First-principles data

r²SCAN run on TiNbSn (Cmcm), (010) surface, ending in Ti over Sn finished: specific surface energy = 1.03 J/m^2
r²SCAN run on EuCo₂As₂ (101) surface (I4/mmm), As termination above Co finished: specific surface energy = 1.15 J/m^2
r²SCAN+U run on Mn₂TiO₄ (110) surface (P4₃22), half a plane of Mn termination above O finished: specific surface energy = 1.04 J/m^2
r²SCAN run on Sc₂Mg₂AgAu₂Zn (001) surface (P4̄m2), half a plane of AgAu termination above ScMg finished: specific surface energy = 1.41 J/m^2
r²SCAN run on Ca2Ge (Pnma), (101) surface, ending in CaGe over Ca finished: specific surface energy = 0.88 J/m^2
r²SCAN run on Eu₃Ag₂ (310) surface (P4/mbm), Ag termination above 2 Eu finished: specific surface energy = 0.65 J/m^2
r²SCAN run on BaMg₂Si₂O₇ (001) surface (C2/c), MgO termination above O finished: specific surface energy = 1.31 J/m^2
r²SCAN run on LaZnSn (0001) surface (P6₃/mmc), half a plane of La termination above Sn finished: specific surface energy = 1.21 J/m^2
r²SCAN run on DyZnPO (0001) surface (R3̄m), Zn termination above P finished: specific surface energy = 0.54 J/m^2
r²SCAN+rVV10 run on Rb₂C₆O₄Br₂·2H₂O (101) surface (P2₁/c), Rb (out of RbC₂O₂H) termination above Br, half a plane of H, O, C, C₂O₂H (out of RbC₂O₂H), RbC₂O₂H, C, O, Br, 2 H, Br, O, C, RbC₂O₂H and RbC₂O₂H finished: specific surface energy = 0.25 J/m^2
r²SCAN run on NbIr (101) surface (P4/mmm), NbIr termination above NbIr finished: specific surface energy = 2.33 J/m^2
r²SCAN run on Ca2Fe7O11 (C2/m), (001) surface, ending in half a plane of O over Fe and O finished: specific surface energy = 1.41 J/m^2
r²SCAN run on GdMoO₄Cl (110) surface (C2/m), Cl termination above O finished: specific surface energy = 0.49 J/m^2
r²SCAN run on BaPdF4 (I4/mcm), (112) surface, ending in F over 2 F finished: specific surface energy = 0.67 J/m^2
r²SCAN run on CaLa₂B₁₀O₁₉ (100) surface (C2), B termination above O finished: specific surface energy = 1.16 J/m^2
r²SCAN run on Ag₆CoF₁₂ (112̄0) surface (R3̄), Ag termination above F finished: specific surface energy = 0.37 J/m^2
r²SCAN run on Zn4P6N12S (I-43m), (100) surface, ending in half a plane of P over 2 Zn finished: specific surface energy = 2.13 J/m^2
r²SCAN run on Ti5VC3 (C2/m), (010) surface, ending in 3 Ti over Ti4V2C6 finished: specific surface energy = 2.70 J/m^2
r²SCAN+rVV10 run on Cs₃HgBr₅ (001) surface (Pnma), Br termination above Cs finished: specific surface energy = 0.22 J/m^2
r²SCAN+rVV10 run on SrAg₂SnSe₂S₂ (101̄) surface (C2), SeS termination above Ag finished: specific surface energy = 0.37 J/m^2
r²SCAN run on MoFe₂ Laves phase (101̄1) surface (P6₃/mmc), half a plane of Fe termination above 2 Fe finished: specific surface energy = 2.70 J/m^2
r²SCAN run on TmP5 (P21/m), (010) surface, ending in half a plane of TmP over P finished: specific surface energy = 0.98 J/m^2
r²SCAN+U run on SrMoSiO₅ (100) surface (C2/c), O termination above O and SrMoSiO finished: specific surface energy = 0.90 J/m^2
r²SCAN+rVV10 run on Bi₃Te₄ (011̄2) surface (R3̄m), Te termination above Te and Bi finished: specific surface energy = 0.41 J/m^2
r²SCAN run on NdPdSn (001) surface (Pnma), Nd termination above PdSn finished: specific surface energy = 1.36 J/m^2
r²SCAN+rVV10 run on Ta₂PtSe₇ (401) surface (C2/m), half a plane of Se termination above half a plane of Se, Se, half a plane of Se, half a plane of Se and Ta₄Pt₂ finished: specific surface energy = 0.24 J/m^2
r²SCAN run on TiP-type HfP (101̄1) surface (P6₃/mmc), half a plane of P termination above P and Hf finished: specific surface energy = 1.67 J/m^2
r²SCAN run on Zr₂Ni₂InSb (101) surface (I4̄2d), half a plane of Ni termination above ZrSb finished: specific surface energy = 1.95 J/m^2
r²SCAN run on Sc₅Ge₂Te₂ (001) surface (Cmce), 2 Sc termination above Ge finished: specific surface energy = 1.12 J/m^2
r²SCAN run on Cr₃CAs (130) surface (Cmcm), As termination above 3 Cr finished: specific surface energy = 1.13 J/m^2
r²SCAN run on Ba2CaMgAl2F14 (C2/c), (310) surface, ending in 3 F over 2 F finished: specific surface energy = 0.53 J/m^2
r²SCAN+rVV10 run on half-Heusler CaAuBi (100) surface, half a plane of Au termination above CaBi finished: specific surface energy = 0.83 J/m^2